Simulation summary

tetragonal FrNa2SbS4 (100) surface [#121], 11.0 Å thick film by DFT-PBEsol -> surface energy 0.2 J/m²
orthorhombic ordered CdS0.6Se0.4 (100) surface [#44], 8.4 Å thick film by DFT-PBEsol -> surface energy 0.4 J/m²
rhombohedral ScZrN2 (11-20) surface [#166], 8.0 Å thick film by DFT-HSE06 (remark: doubtful: it includes the strain energy of another functional's geometry) -> surface energy 3.0 J/m²
trigonal ordered In0.25Ga0.75P0.75Sb0.25 (11-20) surface [#156], 10.1 Å thick film by mBEEF (remark: doubtful: it includes the strain energy of another functional's geometry) -> surface energy 0.5 J/m²
BaZnGa [Pnma], (010) surface, 9.7 Å film by DFT (LDA) (remark: doubtful: it includes the strain energy of another functional's geometry) -> surface energy 0.7 J/m²
tetragonal ZrAg4 (110) surface [#87], 18.5 Å thick film by MACE-MPA-0 (machine-learned potential) -> surface energy 1.0 J/m²
rhombohedral BaNiSn2 (11-20) surface [#166], 8.7 Å thick film by rMS-RPBEl (remark: doubtful: it includes the strain energy of another functional's geometry) -> surface energy 0.6 J/m²
orthorhombic Ag2ZnSiS4 (010) surface [#31], 13.8 Å thick film by optB88-vdW (remark: doubtful: it includes the strain energy of another functional's geometry) -> surface energy 0.4 J/m²
tetragonal Sc4RhPd3 (110) surface [#123], 6.8 Å thick film by DFT-r2SCAN -> surface energy 1.4 J/m²
monoclinic Ca2NbN3 (001) surface [#15], 10.5 Å thick film by DFT-PBEsol -> surface energy 1.4 J/m²
hexagonal Mn6Ge2P (10-10) surface [#189], 5.5 Å thick film by r²SCAN+rVV10 (remark: doubtful: it includes the strain energy of another functional's geometry) -> surface energy 2.0 J/m²
Sc4InBiN2 [P-6m2], (11-20) surface, 8.2 Å film by BEEF-vdW (remark: doubtful: it includes the strain energy of another functional's geometry) -> surface energy 1.2 J/m²
orthorhombic CaSn2Bi2 (001) surface [#63], 6.9 Å thick film by SG4 (remark: doubtful: it includes the strain energy of another functional's geometry) -> surface energy 0.6 J/m²
Pt [Fm-3m], (311) surface, 5.9 Å film by MACE-MPA-0 (machine-learned potential) -> surface energy 2.0 J/m² [observed: Pt (Fm-3m): mean surface energy = 2.28 J/m² (solid at melting point)]
orthorhombic triiron boride (010) surface [#62], 16.3 Å thick film by HSE12s (remark: doubtful: it includes the strain energy of another functional's geometry) -> surface energy 2.0 J/m²
tetragonal FeCoPd2 (100) surface [#139], 3.7 Å thick film by PET-OMat-S (machine-learned potential) -> surface energy 1.7 J/m²
zircon-type EuCrO4 (100) surface, 7.3 Å thick film by SOGGA (remark: doubtful: it includes the strain energy of another functional's geometry) -> surface energy 0.4 J/m²
rhombohedral YZrPSe (11-20) surface [#160], 3.8 Å thick film by DFT-r2SCAN -> surface energy 1.2 J/m²
orthorhombic HfZrCuSi4 (001) surface [#63], 9.1 Å thick film by HISS (remark: doubtful: it includes the strain energy of another functional's geometry) -> surface energy 2.0 J/m²
MoNiAu2 [P4mm], (110) surface, 5.8 Å film by DFT-r2SCAN -> surface energy 1.8 J/m²
L12 FePd3 (311) surface, 5.8 Å thick film by AM05 (remark: doubtful: it includes the strain energy of another functional's geometry) -> surface energy 2.1 J/m²
MgLa3Al [Cmcm], (001) surface, 5.4 Å film by PET-OMat-S (machine-learned potential) -> surface energy 0.7 J/m²
monoclinic Rb2Cd2SSe2 (110) surface [#12], 12.2 Å thick film by DFT-PBEsol -> surface energy 0.3 J/m²
tetragonal FeCoHfSi2 (100) surface [#119], 5.6 Å thick film by DFT-PBEsol -> surface energy 2.9 J/m²